compound & symmetry & case & theory & remark & result \\
\hline
orthorhombic CV2 & - & uniaxially strained by -2% along [100] & PBEsol+DMFT & - & maximum dynamically screened moment of a d shell in the paramagnetic state 0.131 μ_B; largest equal-time local magnetic moment of any d shell 1.789 μ_B; effective mass enhancement 1.218 \\
MnAl2Sn & P63/mmc & - & PBEsol+DMFT & - & maximum dynamically screened moment of a d shell in the paramagnetic state 0.645 μ_B; largest equal-time local magnetic moment of any d shell 2.042 μ_B; effective mass enhancement 1.530 \\
tetragonal RhAu & I4_1/amd, #141 & - & PBEsol+DMFT & - & maximum dynamically screened moment of a d shell in the paramagnetic state 0.360 μ_B; largest equal-time local magnetic moment of any d shell 1.293 μ_B; effective mass enhancement 1.403 \\
MnFe6Al5 & Cmmm & -1% biaxial strain in the (001) plane & PBEsol+DMFT & - & maximum dynamically screened moment of a d shell in the paramagnetic state 2.257 μ_B; largest equal-time local magnetic moment of any d shell 2.752 μ_B; effective mass enhancement 2.530 \\
tetragonal RuIn3 & P4_2/mnm, #136 & - & PBEsol+DMFT & - & maximum dynamically screened moment of a d shell in the paramagnetic state 0.000 μ_B; largest equal-time local magnetic moment of any d shell 1.446 μ_B \\
orthorhombic NiPt2Cu3 & Pmmm, #47 & - & PBEsol+DMFT & - & maximum dynamically screened moment of a d shell in the paramagnetic state 0.356 μ_B; largest equal-time local magnetic moment of any d shell 1.044 μ_B; effective mass enhancement 1.498 \\
orthorhombic Cd2FeHgTe4 & Pmm2, #25 & uniaxially strained by +2.25% along [010] & PBEsol+DMFT & - & maximum dynamically screened moment of a d shell in the paramagnetic state 3.870 μ_B; largest equal-time local magnetic moment of any d shell 3.894 μ_B \\
CrWO3 & R-3c & - & PBEsol+DMFT & - & maximum dynamically screened moment of a d shell in the paramagnetic state 4.775 μ_B; largest equal-time local magnetic moment of any d shell 4.800 μ_B \\
monoclinic CaNiPt3S5O3 & Cm, #8 & - & PBEsol+DMFT & not the ground state & maximum dynamically screened moment of a d shell in the paramagnetic state 1.730 μ_B; largest equal-time local magnetic moment of any d shell 1.814 μ_B \\
tetragonal Zr8Rh & I4/mmm, #139 & keeping the Nb8Rh lattice & PBEsol+DMFT & - & maximum dynamically screened moment of a d shell in the paramagnetic state 0.039 μ_B; largest equal-time local magnetic moment of any d shell 1.223 μ_B; effective mass enhancement 1.005 \\
LaRuPtSi2 & P4/nmm & - & PBEsol+DMFT & - & maximum dynamically screened moment of a d shell in the paramagnetic state 0.048 μ_B; largest equal-time local magnetic moment of any d shell 1.435 μ_B; effective mass enhancement 1.036 \\
L12 FePd3 & - & uniaxially strained by -0.8% along [110] & PBEsol+DMFT & - & maximum dynamically screened moment of a d shell in the paramagnetic state 2.974 μ_B; largest equal-time local magnetic moment of any d shell 3.084 μ_B \\
orthorhombic Sc3CoGaAl2SnGe & Ima2, #46 & - & PBEsol+DMFT & - & maximum dynamically screened moment of a d shell in the paramagnetic state 0.096 μ_B; largest equal-time local magnetic moment of any d shell 1.388 μ_B; effective mass enhancement 1.069 \\
tetragonal FeAg12In3 & P4/mmm, #123 & - & PBEsol+DMFT & - & maximum dynamically screened moment of a d shell in the paramagnetic state 2.838 μ_B; largest equal-time local magnetic moment of any d shell 2.895 μ_B \\
tetragonal Hf2Ir2Co2InGa & P-4m2, #115 & - & PBEsol+DMFT & - & maximum dynamically screened moment of a d shell in the paramagnetic state 0.787 μ_B; largest equal-time local magnetic moment of any d shell 1.546 μ_B; effective mass enhancement 2.450 \\
orthorhombic CaMgMn4O10 & Amm2, #38 & - & PBEsol+DMFT & not the ground state & maximum dynamically screened moment of a d shell in the paramagnetic state 2.830 μ_B; largest equal-time local magnetic moment of any d shell 3.052 μ_B \\
B2 MnPd & Pm-3m & -1% biaxial strain in the (111) plane & PBEsol+DMFT & not the ground state & maximum dynamically screened moment of a d shell in the paramagnetic state 3.916 μ_B; largest equal-time local magnetic moment of any d shell 3.999 μ_B \\
orthorhombic CoNiPt2 & Pmm2, #25 & - & PBEsol+DMFT & - & maximum dynamically screened moment of a d shell in the paramagnetic state 1.298 μ_B; largest equal-time local magnetic moment of any d shell 1.806 μ_B; effective mass enhancement 2.373 \\
Cs2CuTlF6 & Fm-3m & on the lattice of Rb2CuTlF6 & PBEsol+DMFT & - & maximum dynamically screened moment of a d shell in the paramagnetic state 0.785 μ_B; largest equal-time local magnetic moment of any d shell 0.988 μ_B \\
trigonal HfZrFe4 & P-3m1, #164 & - & PBEsol+DMFT & - & maximum dynamically screened moment of a d shell in the paramagnetic state 0.976 μ_B; largest equal-time local magnetic moment of any d shell 2.053 μ_B; effective mass enhancement 2.184 \\
orthorhombic Ru3Co2Rh3 & Pmm2, #25 & - & PBEsol+DMFT & - & maximum dynamically screened moment of a d shell in the paramagnetic state 0.573 μ_B; largest equal-time local magnetic moment of any d shell 1.607 μ_B; effective mass enhancement 1.496 \\
tetragonal MnIr4Al5 & P4/mmm, #123 & keeping the MnCo4Al5 lattice & PBEsol+DMFT & - & maximum dynamically screened moment of a d shell in the paramagnetic state 0.911 μ_B; largest equal-time local magnetic moment of any d shell 1.962 μ_B; effective mass enhancement 1.866 \\
rhombohedral TiTaCo3Ni & R3m, #160 & - & PBEsol+DMFT & - & maximum dynamically screened moment of a d shell in the paramagnetic state 0.311 μ_B; largest equal-time local magnetic moment of any d shell 1.628 μ_B; effective mass enhancement 1.432 \\
BaV4O6 & P4/mmm & - & PBEsol+DMFT & - & maximum dynamically screened moment of a d shell in the paramagnetic state 0.882 μ_B; largest equal-time local magnetic moment of any d shell 1.909 μ_B; effective mass enhancement 1.923 \\
monoclinic Mn3Fe4Co & P2/m, #10 & under 5 GPa & PBEsol+DMFT & - & maximum dynamically screened moment of a d shell in the paramagnetic state 1.563 μ_B; largest equal-time local magnetic moment of any d shell 2.463 μ_B \\
rhombohedral CoCrH6 & R-3, #148 & - & PBEsol+DMFT & - & maximum dynamically screened moment of a d shell in the paramagnetic state 3.250 μ_B; largest equal-time local magnetic moment of any d shell 3.455 μ_B \\
orthorhombic Hf3NbO8 & Cmmm, #65 & - & PBEsol+DMFT & - & maximum dynamically screened moment of a d shell in the paramagnetic state 0.935 μ_B; largest equal-time local magnetic moment of any d shell 1.479 μ_B \\
orthorhombic RuCoNi2 & Imm2, #44 & uniaxially strained by +0.75% along [001] & PBEsol+DMFT & - & maximum dynamically screened moment of a d shell in the paramagnetic state 0.804 μ_B; largest equal-time local magnetic moment of any d shell 1.631 μ_B; effective mass enhancement 2.010 \\
FePd8 & I4/mmm & - & PBEsol+DMFT & - & maximum dynamically screened moment of a d shell in the paramagnetic state 3.117 μ_B; largest equal-time local magnetic moment of any d shell 3.210 μ_B \\
Zr4MoN5 & R-3m & - & PBEsol+DMFT & - & maximum dynamically screened moment of a d shell in the paramagnetic state 0.353 μ_B; largest equal-time local magnetic moment of any d shell 1.715 μ_B; effective mass enhancement 1.139 \\
monoclinic Gd2Mn2O7 & C2/m, #12 & uniaxially strained by -2.4% along [100] & PBEsol+DMFT & - & maximum dynamically screened moment of a d shell in the paramagnetic state 2.813 μ_B; largest equal-time local magnetic moment of any d shell 3.100 μ_B \\
CuCoSnTe4 & Imma & - & PBEsol+DMFT & - & maximum dynamically screened moment of a d shell in the paramagnetic state 0.265 μ_B; largest equal-time local magnetic moment of any d shell 1.391 μ_B; effective mass enhancement 1.217 \\